DFT results

AsSc<sub>5</sub>Se<sub>5</sub>(100) slab (C2/m), 11.4 Å film by HSE (remark: doubtful: it includes the strain energy of another functional's geometry) → E<sub>surf</sub> 1.30 J/m2
Al<sub>3</sub>N<sub>7</sub>Sc<sub>4</sub> (Cm), neutral N vacancy (site 5 of 7), 42-atom cell by MN12-L (remark: doubtful: the run may have ended in a false, metastable or unconverged electronic or spin state) → calculated widest gap in the density of states around E<sub>F</sub> 1.652 eV
Ba<sub>2</sub>Mg<sub>2</sub>Sb<sub>3</sub> (P-1), neutral Mg vacancy (site 1 of 2), 28-atom cell by LDA (remark: doubtful: the moment doesn't fit the electron count, so bands are partly filled on this k-mesh) → total spin moment m<sub>s</sub> of the cell 0.847 μB, max. atomic spin moment m<sub>s</sub> 0.249 μB
GaHf<sub>4</sub>In (P4/mcc), neutral Hf-on-Ga antisite defect, 24-atom cell by r2SCAN+rVV10 → D(E) averaged from about 0.4 eV below to about 0.4 eV above E<sub>F</sub> 0.740 states/eV per atom
Ag<sub>2</sub>AsAu<sub>2</sub>F (Fdd2) by GGA-PBEsol (remark: without LO-TO splitting) → highest Γ-point phonon frequency 263 cm-1
Fe<sub>13</sub>Ga<sub>3</sub> (Amm2), Cd on the Ga site (next to 12 Fe and 2 Ga), 1 in 6 by r2SCAN+rVV10 → D(E) averaged from about 0.4 eV below to about 0.4 eV above E<sub>F</sub> 0.511 states/eV per atom, spin polarisation of the electronic states near the Fermi level -38.47 %, total spin moment m<sub>s</sub> of the cell 68.35 μB, max. atomic spin moment m<sub>s</sub> 2.817 μB
AsBaHMg (P4/nmm), neutral As vacancy, 32-atom cell, from the pure elements by GGA-PBEsol → formation energy 3.41 eV
Au4CuGa2 (Pbam), (110) surface, 10.9 Å film by BEEF-vdW → electron work function 4.96 eV
AlCa<sub>6</sub>Zn(100) slab (I4/mmm), 5.3 Å film by r2SCAN+rVV10 → electron work function 2.98 eV
Al<sub>2</sub>B<sub>6</sub>GaMn<sub>6</sub> (C2/m) by optPBE-vdW (remark: doubtful: it includes the strain energy of another functional's geometry) → E<sub>form</sub> -0.38 eV atom⁻¹
Cd<sub>4</sub>Hg<sub>6</sub>S<sub>5</sub>Se<sub>4</sub>Te (Pm) by PET-OMat-S (machine-learned potential) → arithmetic mean of the Voigt and Reuss shear moduli 14.91 GPa, Young's modulus (Voigt–Reuss–Hill average) 40.16 GPa, frequency of the highest optical mode at Γ in the computed cell 255.2 cm-1, mixing enthalpy with respect to R3m Cd<sub>2</sub>Hg<sub>3</sub>Se<sub>2</sub>Te<sub>3</sub> and R3m Cd<sub>2</sub>Hg<sub>3</sub>Se<sub>2</sub>S<sub>3</sub> 17.12 meV atom⁻¹, Poisson's ratio from the Hill-averaged bulk and shear moduli 0.347, longitudinal sound velocity v<sub>l</sub> (polycrystalline) 3.144 km s⁻¹
CuGe<sub>3</sub>V<sub>12</sub> (Pmmm), neutral vanadium vacancy (site 5 of 5), 32-atom cell by r²SCAN → D(E) averaged from about 0.4 eV below to about 0.4 eV above E<sub>F</sub> 1.123 states/eV per atom
GeSiW (P4mm) by GGA-PBEsol → D(E) averaged from about 0.4 eV below to about 0.4 eV above E<sub>F</sub> 0.203 states/eV per atom
MgPd<sub>2</sub>Sc<sub>3</sub> (P4/mmm) by MACE-MPA-0 (machine-learned potential) → lowest ω<sub>opt</sub>(Γ) (< 0 if imaginary) 71.47 cm-1
2H-tantalum disulfide (P6<sub>3</sub>/mmc) by r2SCAN+D3(BJ) → D(E) averaged from about 0.4 eV below to about 0.4 eV above E<sub>F</sub> 0.612 states/eV per atom
Ge4Bi3InTe10 (Pm), neutral Ge vacancy (site 3 of 4), 36-atom cell by HSE (remark: doubtful: the average over energy may be far from the value at the Fermi level itself, and can even change the other way) → D(E) averaged from about 0.4 eV below to about 0.4 eV above E<sub>F</sub> 0.208 states/eV per atom
AuCa<sub>6</sub>Sb<sub>2</sub> (P-62m) by GGA-PBEsol (remark: without LO-TO splitting) → highest Γ-point phonon frequency 229 cm-1
CoGe<sub>2</sub>Ir(110) slab (P4/mmm), 6.2 Å film by LDA (remark: doubtful: it includes the strain energy of another functional's geometry) → E<sub>surf</sub> 1.24 J/m2
Ca4N2BrI (R-3m), (11-20) surface, 9.3 Å film by HISS+SOC → calculated bandgap 2.22 eV
HgMg<sub>2</sub>Se<sub>4</sub>Zn (I-42m) by HSEsol → calculated minimum vertical band gap 2.031 eV
CaIn<sub>6</sub>Pd<sub>6</sub> (C2/m), neutral In vacancy (14-fold site), 26-atom cell by r²SCAN → D(E) averaged from about 0.4 eV below to about 0.4 eV above E<sub>F</sub> 0.444 states/eV per atom
Ag<sub>3</sub>AuBi<sub>4</sub>Cs<sub>8</sub> (C2/m) by GGA-PBEsol → electron effective mass m* 0.20 m0
MoO<sub>6</sub>Sc<sub>3</sub> (R-3), La on the Sc site, 1 in 12 by r2SCAN+D3(BJ)-ATM (remark: doubtful: it includes the strain energy of another functional's geometry) → ΔE<sub>sub</sub> 1.06 eV
AlFeRuTa(110) slab (F-43m), 12.7 Å film by HISS (remark: doubtful: it includes the strain energy of another functional's geometry) → E<sub>surf</sub> 3.62 J/m2